amorphous InGaZnO4 of low density (4.75 g/cm³), O atom (bonded to 1 In, 1 Ga and 2 Zn; 3.40 Å from the defect) at an O vacancy holding one H (charge +1; as H on metal; the missing O was bonded to 1 Ga and 2 Zn; nearest metals Ga at 1.8 Å, Zn at 2.1 Å, Zn at 2.8 Å, In at 3.1 Å and Ga at 3.7 Å) by r²SCAN (remark: such values missed their lab check; a learned potential made the glass) => quadrupole coupling C_Q of ¹⁷O 2.93 MHz, field-gradient asymmetry η 0.41
gold (space group Fm3̄m), freestanding [110]-oriented nanowire, 0.55 nm in diameter,, 4 atoms per unit cell, T = 300 K, transport along the wire axis by PBEsol on rescaled r2SCAN geometries (remark: not checked against measurements) => ballistic conductance 3.00 G₀, ballistic conductance per cross-sectional area 0.986 ×10¹⁵ S/m², ratio to the bulk's ballistic conductance per area 1.07, ratio to the bulk's conductivity (at the same constant relaxation time) 1.03
hydroxyl-covered (0001) face of alpha-Al₂O₃ with 15.3 bridged OH groups/nm², band of the antisymmetric deformation of CH3 bonded to Si (6 modes per cell) at the reacting site after the step O-H* + SiMe3(NMe2) → O-SiMe3* + HNMe2, 1.4 nm² surface cell by PBEsol (remark: not checked against measurements; the product may have lower forms) => infrared intensity (per cell, field normal to the surface) 8.0 km/mol
C substituted for one Ta atom 3.7 Å beneath the N-terminated (101̄1) surface of ε-TaN, relaxed C position: off-site by rev-vdW-DF2 (remark: metastable, as a structure with a displaced host atom lies over 1 eV lower) => height of C above the clean surface's top atoms -2.96 Å, displacement of C from the lattice site 1.38 Å, distance from C to the nearest N 1.45 Å, Bader charge of C 0.08 e, largest displacement of a host atom 0.26 Å
gas-phase dissociative electron attachment e⁻ + Cu(acac)(OH2) → Cu(OH2) + acac⁻, acac: acetylacetonato by ωB97M-V//ωB97X-D3(BJ) (remark: not checked against measurements) => thermochemical threshold energy at 0 K 1.17 eV
gaseous MoO2(Me-amd)2, name: bis(N,N'-dimethylacetamidinato)dioxomolybdenum by ωB97X-D3(BJ) => Mo-O distance (center to ligand) 1.682 Å, shortest Mo-N distance (center to ligand) 2.066 Å, longest Mo-N distance (center to ligand) 2.313 Å, smallest N-Mo-N angle 59 degrees, largest N-Mo-N angle 141 degrees, smallest N-Mo-O angle 92 degrees
scandium trialuminide (space group Pm3̄m), vacancy-mediated titanium diffusion, replacing aluminum, with an aluminum-site vacancy as its partner by PBEsol on r2SCAN geometries (remark: the same calculation in r2SCAN missed its lab check; an upper bound) => activation energy of diffusion at a fixed vacancy concentration 1.14 eV
added Rh atom in a-Ta₄N₅, initially placed in the largest voids and relaxed, averaged over sites by r²SCAN (remark: a learned potential made the glass) => Bader charge of Rh (at rest) -0.48 e, Bader volume of Rh (at rest) 18.1 Å³, magnetic moment of Rh (at rest) 0.0 μB, distance from Rh to its nearest atom (at rest) 2.19 Å
Si–Si bond breaking by HF attack on Si(SiH₃)(OH)F-SiH₃ in water (cluster model for Si), extra explicit waters: 3, etchant: 1 M, mechanism: associative, path: alternative to the lowest found by ωB97M-V/SMD//B3LYP-D4 (remark: this method missed its lab check) => Gibbs energy barrier at 25 °C (largest rise from the reactants or any minimum reached first) 76.0 kJ/mol
amorphous In-Ga-Zn oxide (In:Ga:Zn = 2:1:1), O atom (bonded to 2 In and 1 Zn; to 3 In and 1 Ga without the defect; 1.69 Å from the defect) at an O vacancy holding two H (charge +2; as one H on metal and a hydroxyl; the missing O was bonded to 1 In, 1 Ga and 1 Zn; nearest metals Ga at 1.8 Å, Zn at 2.1 Å, In at 2.1 Å, Ga at 3.0 Å and Zn at 3.6 Å) by LAK on r2SCAN geometries (remark: such values missed their lab check; a learned potential made the glass; includes a lasting rearrangement of the glass) => quadrupole coupling C_Q of ¹⁷O 1.80 MHz
germanium (100) surface, initially bare with p(2×2) buckled dimers, with 6.3 × 10¹⁴ F atoms/cm² adsorbed, reaction 1/2 F2(g) → F(surface), 1.28 nm² supercell by RPBE//r2SCAN+rVV10 (remark: r2SCAN+rVV10 missed its lab check on metals) => mean reaction energy (from zero up to this coverage) -3.28 eV, mean reaction energy (from 4.7 per nm² up to this coverage) -3.18 eV
reaction Al(CH3)2(Cp)* → Al(CH3)2* + (Cp)* on Al-terminated γ-TiAl(110) by rev-vdW-DF2 (remark: this method missed its lab check; only an estimate, as no saddle converged; further bonds break past the saddle) => activation barrier from the adsorbed reactant 0.35 eV, energy of the transition state relative to the gas-phase reactant -0.78 eV
elemental silicon, Cd_Si center, charge +1, spin 3/2, about Td symmetry, nucleus: Cd with 4 Si at 2.58 Å, part of the defect and with the most spin by r2SCAN on HSE06 geometries (remark: the isotropic part lacks core polarization) => isotropic ¹¹¹Cd hyperfine coupling a 148 MHz, axial ¹¹¹Cd hyperfine coupling b (A∥ = a + 2b) 0.00 MHz
nickel monosilicide (space group Pnma), Ir_Ni center by LAK + defect scattering theory (remark: not checked against measurements) => residual resistivity in the dilute limit (averaged over directions) 5.59 μΩ cm per at.%
Si2N2O (space group Cmc21), Cu on Si's site, charge -1, spin 1, about C1 symmetry, nucleus: Cu with 1 O at 1.82 Å and 3 N at 1.87 to 1.91 Å, part of the defect and with the most spin by PBEsol on HSE06 geometries (remark: transition-metal guests' couplings missed their lab check; much of the isotropic part may be the PAW potential's error; the orbital term is left out, and may be large) => isotropic ⁶³Cu hyperfine coupling a -118 MHz
substrate-free HfO₂ film with a thickness of 5 cation layers, cut parallel to the (001) plane of the polar Pca21 crystal, uncapped clean surfaces, c-axis polar, sides named for the polarization inherited from the bulk on cutting by one-shot HSE06 on r2SCAN+rVV10 orbitals and geometries (remark: not checked against measurements; the film left that phase as it relaxed, and what it became depends on the search) => excess energy per surface area (mean of both faces, relative to the crystal) 1.507 J/m², energy relative to the bulk monoclinic (P21/c) phase 564.6 meV per cation
bulk ZnCl2 (space group Pna21), etch reaction ZnCl2(s) + en(g) → ZnCl2(en)(g) (en = ethylenediamine) by ωB97M-V//r2SCAN+rVV10 (remark: only r2SCAN+rVV10 has a lab check's verdict) => overall reaction energy per atom removed -0.16 eV
hafnium zirconate (space group Pc), sulfur diffusing interstitially, an ordered alloy, path: the lowest for long-range travel along one line, charge +2 by HSE06 (remark: not checked against measurements) => migration barrier 1.35 eV
NH-functionalized TiN(111) with all sites of the next N plane taken by NH, MoCl5 adsorbed, surface cell area 0.93 nm² by rev-vdW-DF2//r2SCAN+rVV10 (remark: not checked against measurements; crowded by its periodic images; the adsorbed molecule is an ion) => molecular adsorption energy (negative if bound) -1.88 eV
Ru3Ga surface alloy on Ru(0001), confined to the top layer by r2SCAN+rVV10 (remark: the slab's magnetism may be an artefact; the added element's arrangement is assumed) => work function 4.92 eV
α-quartz silicon dioxide, (Cuᵢ + C_O) complex, charge 0, spin 1/2, about C1 symmetry, nucleus: Cu with 1 C at 1.82 Å and 1 O at 1.94 Å, part of the defect, 1.82 Å from the atom with the most spin by PBEsol on HSE06 geometries => net spin on the atom (in its Voronoi cell) 0.172 electrons
bare (1̄11) surface of monoclinic ZrO₂, C atom (in C2H6N; bonded to 3 H and N; 1.3 Å above the adsorbate-free surface's top heavy atom) of the adsorbed product of the step SiMe3(NMe2) → SiMe3* + NMe2*, adsorption density 0.75 nm⁻² by r2SCAN ΔSCF on r2SCAN+rVV10 geometries (remark: its lab check passed, but had no case like this; the product may have lower forms) => core-level C 1s binding energy (from the vacuum level of the adsorbate-free surface, calibrated to one measured line) 290.67 eV
glassy In₂O₃, O atom (bonded to 4 In; 2.96 Å from the defect) at an O vacancy (charge 0; the missing O was bonded to 3 In; nearest metals In at 1.7 Å, In at 2.1 Å, In at 2.3 Å, In at 3.3 Å and In at 4.0 Å) by HSE06 on r2SCAN geometries (remark: such values missed their lab check; a learned potential made the glass; the structure isn't a minimum in HSE06; it may ionize in a larger cell) => quadrupole coupling C_Q of ¹⁷O 1.19 MHz
4H-carborundum, (Cᵢ + Mg_Si) complex, 4H, q = 0, C1 defect symmetry by r²SCAN (remark: the structure may be metastable in r2SCAN) => bond length C-C (at the defect) 1.238 Å, net spin moment 0 μB
wurtzite AlN with Zn on 12.5% of the cation sites and Si on 12.5% of the cation sites, stress-free, one quasi-random Al36Zn6Si6N48 cell by r²SCAN => longitudinal sound speed along c at open circuit 10.44 km/s
β-phase Si₃N₄(0001) covered by 6.0 OH and 6.0 NH per nm², reaction Ru(tmm)(CO)3 → Ru(tmm)(CO)2* + CO (Ru(tmm)(CO)3 = tricarbonyl(trimethylenemethane)ruthenium), 1.50 nm² slab cell, gas phase at 10 Pa by transition-state theory on optB88-vdW//r2SCAN+rVV10 (remark: r2SCAN+rVV10 missed its lab check on sticking probabilities; the slab has a lower form; with estimated vibrations) => log10 of the net rate per site in s⁻¹, ignoring competing reactions (150 °C) -12.0, log10 of the net rate per site in s⁻¹, ignoring competing reactions (250 °C) -9.8, log10 of the net rate per site in s⁻¹, ignoring competing reactions (350 °C) -8.2, log10 of the net rate per site in s⁻¹, ignoring competing reactions (450 °C) -7.0
gaseous MgClI⁻, doublet, anion of: chloroiodomagnesium by ωB97X-D3(BJ) => Mg-Cl distance 2.295 Å, Mg-I distance 2.683 Å, Cl-Mg-I angle 116 degrees
product complex of the gas-phase protolysis Cu(iPr-amd) + HI → CuI + HiPr-amd, singlet; HiPr-amd: N,N'-diisopropylacetamidine, iPr-amd: N,N'-diisopropylacetamidinate by PW6B95-D3(BJ)//ωB97X-D3(BJ) (remark: not checked against measurements) => enthalpy at 298 K relative to the separated reactants -304.0 kJ/mol
Ga vacancy near the interface of Al2O3 on GaN(0001), 0.8 Å into the GaN from interface 1, the Ga face, (0001), of GaN against Al2O3, at a site bonded to 3 N + 1 O, Fermi level at the VBM of GaN, against α-Ga by r²SCAN (remark: one site in one model; includes a wider rearrangement of the stack; not converged with the cell's size; not checked against measurements) => formation energy (charge -2) 8.98 eV, formation energy (charge -3) 10.65 eV
copper (space group Fm3̄m), hop of a single Ta impurity into an adjacent Cu vacancy, 2.53 Å hop along (0, 0.5, 0.5) in fractional coordinates by RPBE + a wind-force scattering model (remark: the same calculation in r2SCAN missed its lab check; may depend on the cell's size) => electron-wind coefficient K, the wind's effective charge times the resistivity (negative if pushed along the electron flow) (current along the jump) -618 μΩ cm
dissociative electron ionisation of an isolated SnH₂F molecule giving neutral SnH₂, F⁺ and 2 outgoing electrons by CCSD(T)//ωB97X-D3(BJ) (remark: not checked against measurements) => thermochemical threshold energy at 0 K 21.18 eV
gas-phase dissociative ionization e⁻ + GeMe(OMe)2 → Ge(OMe)2⁺ (rearranged) + CH3 + 2 e⁻ by r2SCAN-D4//ωB97X-D3(BJ) (remark: not checked against measurements) => thermochemical threshold energy at 0 K 9.78 eV